## vapor-phase NH3 addition to CrO2Cl2 producing CrO(NH2)(OH)Cl2
ωB97X-D3(BJ) results
remark: a species has a lower, rearranged form
charge on the chromium centre in the product by Hirshfeld partitioning: 0.69 e